Calculated properties

Compound  Symmetry  System  Functional  Result
Cu2C3S3  P-1, triclinic  vanadium incorporated on the Cu sublattice (site 1 of 3), 1 in 8  PBEsol  density of states N(E) averaged over approximately E_F ± 0.4 eV 0.219 states/eV per atom; spin polarisation in the vicinity of the Fermi level 20.00 %; net spin magnetic moment per cell 1.748 μ_B; highest spin moment of any atom 1.581 μ_B
Ir3Si  -  (101) slab, about 11 Å thick, with Rh for the outermost Ir  HSE06  density of states N(E) averaged over approximately E_F ± 0.2 eV 0.461 states/eV per atom
Sc6PtSe2  P-62m, hexagonal  -  PBEsol  ΔH_f -1.03 eV per atom
ScSe2  P-1  sheet, 1 layer  HISS+SOC  ionization potential (IP) 7.01 eV
Sc2O  -  (101) slab, about 12 Å thick, with Ga for the outermost Sc  HSE06  computed E_gap 0.00 eV
perovskite YGaO3(001)  -  7.9 Å film  HSE03+SOC  ionization potential (IP) 6.93 eV
LaZnRhGe2  I-4m2, tetragonal  C_i (q = 0), 25-atom cell  r2SCAN  density of states N(E) averaged over approximately E_F ± 0.4 eV 0.407 states/eV per atom
NiAg2CuO4  P2/m  Pt substituting for Ni, 1 in 4  PBEsol  unit-cell edge length a 5.281 Å; b 2.916 Å; c lattice constant 6.302 Å; average bond length at the dopant site (6 nearest neighbors) 1.999 Å; ΔV/V (per-atom volumes) 2.769 %
Ca4PtBiO  I4mm, tetragonal  N_O, 1 in 5  r2SCAN+D3(BJ)  density of states N(E) averaged over approximately E_F ± 0.4 eV 0.297 states/eV per atom
NaPS3  P21/m, monoclinic  -  HSE06  unit-cell edge length a 6.884 Å; b 8.034 Å; c lattice constant 9.145 Å
CeRuSiH  P4/nmm, tetragonal  Vac_Si (q = 0), 32-atom cell  PBEsol  density of states N(E) averaged over approximately E_F ± 0.4 eV 1.992 states/eV per atom; spin polarisation in the vicinity of the Fermi level 14.45 %; net spin magnetic moment per cell 1.598 μ_B; highest spin moment of any atom 0.296 μ_B
K2VBr6  Fm-3m  (111) surface, 5.9 Å film  BEEF-vdW  magnetic moment 0.11 μ_B/atom